DFT results

Calculations on RbCdP [P-6m2] with DFT (PBEsol) yield an elastic stiffness constant C33 of 40.23 GPa, an elastic stiffness constant C44 of 11.70 GPa, a Poisson's ratio νH in the Hill approximation of 0.247, a longitudinal wave velocity of the polycrystalline aggregate of 3.692 km s⁻¹, a S-wave velocity of the polycrystalline material of 2.140 km s⁻¹ and a Debye temperature ΘD from the average sound velocity of 229.0 K.

Calculations on CsKPH [P3m1, trigonal] with DFT (PBEsol) (remark: without LO-TO splitting) yield a highest Γ-point phonon frequency of 2106 cm-1.

Calculations on Rb2KNbO4 [I-42m, tetragonal] with TM yield an atomic volume of 23.2 Å3/atom.

With DFT (LDA), we obtain for TaVN2 [P-6, hexagonal] an atomic volume of 10.2 Å3/atom.